the reaction Ru(acac)2(CO)2* + H* → Ru(acac)(CO)2* + Hacac* on Ru(0001) precovered with 7.5 H per nm², 1.59 nm² cell, Hacac: acetylacetone (enol), acac: acetylacetonate; r²SCAN+rVV10//rev-vdW-DF2 (remark: the same calculation in rev-vdW-DF2 missed its lab check on clean surfaces' barriers; only an estimate, as no saddle converged; the clean surface's cell may differ in width; the clean surface's value is doubtful); change in apparent activation energy relative to the clean surface, both measured from the gas phase: 0.87 eV
reaction HCOOH* → HCOO* + H* on Ir(211) precovered with 1.6 hfac per nm², 1.82 nm² cell, hfac: hexafluoroacetylacetonate; rev-vdW-DF2 (remark: this method missed its lab check on clean surfaces' barriers; the clean surface's cell may differ in width); change in apparent activation energy relative to the clean surface, both measured from the gas phase: -0.19 eV
dissociative step H2* → 2 H* on the Rh(111) slab precovered to 2.5 Me-amd nm⁻², 1.57 nm² cell, Me-amd: N,N'-dimethylacetamidinate; optB88-vdW//rev-vdW-DF2 (remark: the same calculation in rev-vdW-DF2 missed its lab check on clean surfaces' barriers; the clean surface's cell may differ in width); change in apparent activation energy relative to the clean surface, both measured from the gas phase: 0.09 eV
the reaction MoH2Cp2* → MoHCp2* + H* on Mo(110) precovered with 1.1 (Cp) per nm², 1.75 nm² cell; optB88-vdW//rev-vdW-DF2 (remark: the same calculation in rev-vdW-DF2 missed its lab check on clean surfaces' barriers); change in apparent activation energy relative to the clean surface, both measured from the gas phase: 0.30 eV